Computed values

1. alpha-cristobalite SiO2 (101) surface carrying 4.9 × 10¹⁴ single silanols/cm², band of the B-O stretch of O bonded to B and Si (mixed with the symmetric B-O stretch of OH bonded to B; one mode per cell) at the reacting site before the step B-O-H* + Hf(NMe2)4 → B-O-Hf(NMe2)3* + HNMe2 (earlier: BCl3 binds at O-H and loses Cl as HCl, then H2O replaces the grafted group's Cl with OH, releasing HCl (twice)), cell area 1.6 nm²: DFT-PBEsol mean length of the stretching bonds 1.358 Å
2. cleavage of the Sn–O bond by aqueous OH⁻ in the Sn(OH)-OSnOH cluster model of SnO, hydrolytic pathway, 1 M etchant, 3 added explicit waters: r2SCAN-D4/SMD//B3LYP-D4 (remark: this method missed its lab check; rough, as its top isn't a saddle; the metal has fewer neighbors than in many solids, so may react far more easily than its film; the metal may hold too few waters; ωB97M-V's barriers on metals are below measured ones; forms with a further bridge, which can be much lower, were left out) Gibbs energy barrier at 25 °C (largest rise from the reactants or any minimum reached first) 29.8 kJ/mol, log10 of the Eyring rate per bond in s⁻¹ (25 °C, 1 mol/L of etchant) 7.6